Simulation summary

DFT (PBEsol) gives a substitutional sodium impurity at the titanium site in ilmenite-type TiZnO$_{3}$ (substitution level 1/8) a net spin moment of the cell of 3 μB and a largest spin moment on one atom of 0.314 μB.
DFT-LDA gives Heusler Co2MnGa (Fm-3m) a density of states within about 0.4 eV of the Fermi level of 0.755 states/eV per atom, a spin polarisation near the Fermi level of 61.91 % and a largest spin moment on one atom of 2.574 μB. When Co2MnGa (Fm-3m) is measured, the ordered moment is 3 μB (L21, for Mn).
r2SCAN meta-GGA predicts that a PdWNb$_{6}$(100) slab (I4/mmm) (4.6 Å thick) has a work function of 4.28 eV.
HSE06 hybrid DFT gives a substitutional yttrium impurity at the scandium site (site 2 of 3) in SnZnSc$_{6}$N$_{8}$ (P$\bar{4}$2m) (substitution level 1/12) (remark: doubtful: it includes the strain energy of another functional's geometry) a substitution energy of 0.57 eV.
r2SCAN meta-GGA gives Al$_{6}$CuNi$_{3}$Ru$_{2}$ (P4mm) a density of states within about 0.4 eV of the Fermi level of 0.396 states/eV per atom.
MS-B86bl predicts that a neutral tellurium monovacancy (6-fold site) in Ba$_{3}$Ge$_{2}$Te$_{6}$ (I4/mmm) (pure-element reservoirs, 33-atom supercell) (remark: doubtful: it includes the strain energy of another functional's geometry) has a formation energy of 0.40 eV.
DFT (PBEsol) predicts that Sn substituting for Al (11-fold site) in Pt2Al3 (P-3m1) (1 in 27) has a substitution energy of 1.22 eV.
HSE06+D3(BJ) predicts that Ge substituting for Ga (site 4 of 4) in Ga4SeS3 (P-6m2) (1 in 24) has a theoretical widest gap near the Fermi level of 0.838 eV, a theoretical gap between filled and empty levels of 0.144 eV and a largest spin moment on one atom of 0.167 μB.